DFT results

one N atom replacing one O atom in a-InGaZnO₄ cooled at a rate of 3 K ps⁻¹ was studied in r2SCAN (remark: a learned potential made the glass; not checked against measurements, and a related check on crystals missed; a single hole may be bound too weakly), where its σ of ε(+1/0) over sites equals 0.29 eV, its σ of ε(0/-1) over sites equals 0.31 eV, its RMS deviation of E(+1/0) − EV from its site average equals 0.28 eV and its RMS deviation of E(0/-1) − EV from its site average equals 0.33 eV.